NiV2O6 (space group No. 15), (001) face, t_film = 5.3 Å by DFT (PBEsol) => IP 7.41 eV
InSbS2Se (space group No. 11), sheet, 2-layer slab by r2SCAN+D3(BJ)-ATM => IP 5.99 eV